Crystal  Symmetry  Case  Theory  Remark  Result
decomposition of surface-bound BH2OC(CH3)(CHC(CH3)(O)) to adsorbed acetylacetonate and adsorbed BH2 on ruthenium (10-15)  -  acac: acetylacetonate  harmonic transition-state theory on r2SCAN+rVV10//rev-vdW-DF2  the same calculation in rev-vdW-DF2 missed its lab check on barriers; a lower, chelated state may have been missed  log10(k_1/s⁻¹), forward step, T = 200 °C 7.1; log10(k_1/s⁻¹), forward step, T = 300 °C 8.3; log10(k_1/s⁻¹), forward step, T = 400 °C 9.2
the aqueous cleavage of the Si-N bond of Si(NH2)2(OH)-NHSiH3 (a cluster model of silicon nitride) by acid hydrolysis with H3O⁺  -  1 further explicit water, etchant at 1 mol/L, an alternative to the lowest path found, associative path  r2SCAN-D4/SMD//B3LYP-D4  this method missed its lab check; with so few waters the barrier may be far off; ωB97M-V's Si-N barriers are far below those from measured etch rates  maximum Gibbs energy rise from the reactants or any minimum to a later transition state at 25 °C 88.3 kJ mol⁻¹
F at the coincidence interface of Ir(111) with N-terminated WC-type TaN(0001)  -  substituting on the most compressed Ir site, one solute atom per 1.02 nm², matched at 16:13 surface cells, rotated by 13.9°, TaN strained by 2.7% and 2.7%  r²SCAN  not checked against measurements; an idealized interface, with no sites tried inside the TaN  impurity segregation energy with respect to the substitutional position in bulk Ir (negative = attractive) -0.89 eV
hydroxylated rutile-SnO2(110) carrying 4.7 terminal OH nm⁻² and 4.7 bridging OH nm⁻²  -  reaction O-H* + InMe3 → O-InMe2* + CH4 (first ligand exchange), 1.29 nm² slab cell  r2SCAN+rVV10  not checked against measurements; other bonds change too; sensitive to the slab's thickness  reaction energy ΔE, separated reactants → separated products -2.23 eV; E(adsorbed products) − E(separated reactants), before desorption -2.41 eV; energy needed to release the adsorbed product into the gas phase 0.18 eV
isolated Sn adatom at the A-type step (square microfacet) of Zn(0001)  -  -  r2SCAN+rVV10  this method missed its lab check on metal adatoms  step-foot adsorption energy, E_ads = E(slab+atom) − E(slab) − E(atom) -3.670 eV
ZrSi2  Cmcm  vacancy-mediated Cd diffusion, Si-site substitution with a V_Si partner, c < a < b setting  optB86b-vdW on r2SCAN geometries  not checked against measurements; activation energies built on it missed their lab check  migration barrier within the (010) plane 1.06 eV; E_m (3D), upper bound 2.29 eV; highest saddle-point energy for solute jumps, relative to the most stable solute–vacancy pair 0.63 eV
Si  Fd-3m  interstitial Pd at the perfect screw dislocation, Burgers vector 1/2⟨110⟩, line along ⟨110⟩, core structure: glide set, reconstructed with a double period, one defect per 15.4 Å of line  r²SCAN  this method missed its lab check  segregation energy to the dislocation with E_F at VBM + 0.21 eV, sign chosen so that positive means attraction 1.14 eV; segregation energy to the dislocation with E_F at VBM + 0.57 eV, sign chosen so that positive means attraction 1.14 eV
amorphous phase of In-Ga-Zn-O with 1:3:6 cation stoichiometry  -  Ga atom (bonded to 4 O; 4.00 Å from the defect) at an O vacancy with one H 2.5 Å away (charge -1; as H on metal; the missing O was bonded to 1 Ga and 2 Zn; the metals nearest to the vacant site are Zn at 1.3 Å, Ga at 1.7 Å, Ga at 2.8 Å, Zn at 2.9 Å and Zn at 3.4 Å)  LAK on r2SCAN geometries  such values missed their lab check; a learned potential made the glass; metals trap two of the electrons, and in HSE06 such forms are almost never as stable as charge +1  ⁷¹Ga quadrupole coupling constant (C_Q) 10.1 MHz
α-cristobalite SiO2(101) with a single-silanol surface concentration of 4.9 × 10¹⁴ cm⁻²  -  reaction O-H* + Si2Cl6 + NH3 → O-Si(SiCl3)Cl2* + NH3·HCl (first ligand exchange; SiCl3 = trichlorosilyl), periodic cell with a 1.63 nm² cross section  RPBE//r2SCAN+rVV10  r2SCAN+rVV10 missed its lab check on barriers; the saddle covers only part of the step  E(TS) − E(adsorbed reactants) 0.38 eV; transition state energy E_TS referenced to the non-interacting reactants 0.42 eV
monoclinic ZrO2  P2_1/c  Hg replacing Zr (Hg_{Zr}), charge -1, spin 1/2, about C1 symmetry, nucleus: O with 3 Zr at 2.15 to 2.25 Å and 1 Hg at 2.22 Å, 4.37 Å from the atom with the most spin  HSE06  this charge is never the stable one  a_iso(¹⁷O) -26.8 MHz; uniaxial hyperfine constant b of the oxygen-17 nucleus (A∥ = a + 2b) -14.6 MHz; quadrupolar coupling constant χ of oxygen-17 -3.22 MHz; EFG asymmetry parameter η 0.11; local spin population from Voronoi analysis 0.086 electrons; l = 0 projected spin population in the atom's PAW sphere 0.004 electrons
Mo  Im-3m  cleavage through a sheet of Te on Mo sites in the (100) plane, 2.52 Te per nm² or 1 per 4 primitive cells of the plane, neutral cell, cut between atomic planes 1.58 Å apart  r2SCAN+rVV10 on r2SCAN geometries  not checked against measurements; r2SCAN probably overstates the clean faces' magnetism  Griffith work of fracture after relaxation (both fracture surfaces together) 6.01 J m-2
perovskite SrTiO3 with 4 Sr replaced by Ba in a supercell of 8 formula units  -  one quasi-random cell, (111) film clamped to the lattice of SrRuO3, space group Cc, pseudocubic axes a ≤ b ≤ c  GGA-PBEsol  the same calculation in r2SCAN+rVV10 missed its lab check; for one orientation of the dopants; the cell is polar, so this may be a frozen ferroelectric's response; r2SCAN+rVV10 missed a lab check of how strain shifts anatase's soft mode; omits the quantum motion that keeps real SrTiO3 non-polar  soft phonon frequency for polarization along a 136 cm-1; b-axis soft-mode frequency 136 cm-1; frequency of the c-polarised soft phonon 97 cm-1; Δε_soft/ε_ion along a 0.30; relative contribution of the soft mode to the lattice dielectric constant along b 0.30; relative weight of the soft mode in the phonon part of the permittivity (E ∥ c) 0.21
B1 MgO  -  Li–vacancy defect pair (Li_{Mg}–V_{Mg}), charge -1, spin 1, about C2v symmetry, nucleus: Li with 6 O at 2.08 to 2.24 Å, part of the defect, 2.22 Å from the atom with the most spin  r2SCAN on HSE06 geometries  -  contact hyperfine coupling to the lithium-7 nucleus -1.37 MHz; ⁷Li dipolar hyperfine coupling T (A∥ = a_iso + 2T) -0.93 MHz; quadrupole coupling constant χ(⁷Li) 0.02 MHz; local spin population from Voronoi analysis -0.007 electrons
unsupported 4-cation-layer (100) slab cleaved from ferroelectric o-Hf0.5Zr0.5O2 (Pca21)  -  polar axis along c, alternating Hf and Zr planes, 2 H2O adsorbed per 26 Å² surface cell on each side  HSE06 on r2SCAN+rVV10 geometries  not checked against measurements  excess energy over the bulk monoclinic (P21/c) polymorph and free H2O molecules at 0 K 67.5 meV per cation
gaseous Mo(NtBu)2(NH2)  -  name: amidobis(tert-butylimido)molybdenum  binary-encounter-Bethe (BEB) theory on G0W0 levels//ωB97X-D3(BJ)  not checked against measurements  total electron ionization (EI) cross-section maximum 37.2 Å²; position of the maximum in the electron ionisation cross-section 72 eV
single Al adatom at a close-packed step of Pt(100)  -  -  transition-state theory on RPBE with r2SCAN+rVV10's prefactor  the same calculation in r2SCAN+rVV10 missed its lab check on barriers  hop frequency per pathway for crossing the descending step at 25 °C 1.6e-07 s⁻¹; hop frequency per pathway for crossing the descending step at 100 °C 0.0015 s⁻¹; hop frequency per pathway for crossing the descending step at 250 °C 49 s⁻¹; hop frequency per pathway for crossing the descending step at 400 °C 15000 s⁻¹